Computed values

Compound & Case & Theory & Remark & Initial-state contribution to the zinc 1s binding-energy shift, averaged over the 17 atoms bonded to 4 O and referenced to the average of all zinc atoms [eV] & Initial-state contribution to the zinc 1s binding-energy shift, averaged over the 6 atoms bonded to 5 O and referenced to the average of all zinc atoms [eV] \\
\hline
InGaZnO4 in the amorphous phase & 24 Zn atoms, pristine, quenched model 1 & DFT (r2SCAN) & not checked against measurements; a learned potential made the glass & -0.01 & -0.10 \\